HSE run on Cs2KMoCl6 (Fm-3m) finished: net magnetic moment μ = 0.00 μB per atom
r²SCAN+rVV10 run on orthorhombic Ca₃MgSe₄ (Cmmm) finished: net magnetic moment μ = 0.00 μB per atom
r²SCAN run on TiCo3Ga2 (P-3m1) finished: net magnetic moment μ = 0.00 μB per atom
r²SCAN+rVV10 run on tetragonal LiRbTe₂Zn (I4̄m2) finished: net magnetic moment μ = 0.00 μB per atom
HSE run on rhombohedral IrO₆Y₃ (R3̄) finished: net magnetic moment μ = 0.00 μB per atom
r²SCAN0 run on cubic Sc2O3 (Ia-3) finished: net magnetic moment μ = 0.00 μB per atom
r²SCAN run on YCo2SiC (Cmcm) finished: net magnetic moment μ = 0.00 μB per atom
r²SCAN+U run on CuMn2O4 (P4332) finished: net magnetic moment μ = 0.29 μB per atom
r²SCAN run on MgRuSn2 (Cmcm) finished: net magnetic moment μ = 0.00 μB per atom
r²SCAN+rVV10 run on orthorhombic AsInSi (Imm2) finished: net magnetic moment μ = 0.00 μB per atom
r²SCAN run on Sr3Al2Sn4 (C2/m) finished: net magnetic moment μ = 0.00 μB per atom
r²SCAN run on Cs2Zn3F8 (Cmmm) finished: net magnetic moment μ = 0.00 μB per atom
r²SCAN run on rhombohedral B₆CdHfO₁₈Sr₆ (R3̄) finished: net magnetic moment μ = 0.00 μB per atom
r²SCAN run on monoclinic FeSb₄ (C2/m) finished: net magnetic moment μ = 0.00 μB per atom
r²SCAN run on orthorhombic GaRh₆Zn₅ (Cmmm) finished: net magnetic moment μ = 0.00 μB per atom
r²SCAN+rVV10 run on hexagonal GaO₃Y (P6₃cm) finished: net magnetic moment μ = 0.00 μB per atom
r²SCAN run on orthorhombic Pd₅RbSb₃ (Cmcm) finished: net magnetic moment μ = 0.00 μB per atom
r²SCAN run on 2H-AgCoO₂ (P6₃/mmc) finished: net magnetic moment μ = 0.00 μB per atom
r²SCAN+rVV10 run on rhombohedral InSSi (R3̄m) finished: net magnetic moment μ = 0.00 μB per atom
r²SCAN run on tetragonal AgAlMg₂Te₄ (I4̄2m) finished: net magnetic moment μ = 0.00 μB per atom
r²SCAN run on tetragonal Au₃NiSc₄ (P4/mmm) finished: net magnetic moment μ = 0.00 μB per atom
r²SCAN run on Y8C3OS4 (R-3m) finished: net magnetic moment μ = 0.00 μB per atom
vdW-DF3-opt2 run on orthorhombic HfSe₅ (Cmcm) finished: net magnetic moment μ = 0.00 μB per atom
r²SCAN run on tetragonal In₅NiPu (P4/mmm) finished: net magnetic moment μ = 0.00 μB per atom